Computed values

RPBE ΔSCF on r2SCAN+rVV10 geometries predicts that a surface Pt atom (bonded to 9 Pt, and to Mo of the adsorbate; 0.1 Å above the adsorbate-free surface's top heavy atom; one of 2 alike) beside the adsorbed product of the step MoO2Cl* → MoO2* + Cl* (earlier: MoO2Cl2 dissociates at its bond to Cl) on bare Pt(111) slab (coverage 0.94 × 10¹⁴ cm⁻²) (remark: its lab check passed, but had no case like this; the program warned about the relaxation's electronic state; the product may have lower forms) has a Pt 4f7/2 core-electron binding energy (CEBE) from EF on a scale anchored to one measured line of 71.43 eV and a Pt 4f7/2 chemical shift referenced to the substrate's own Pt 4f7/2 line of 0.37 eV.